When CuB2O4 (space group I-42d) is calculated with r2SCAN, the saturation magnetic polarisation Js is 0.13 T.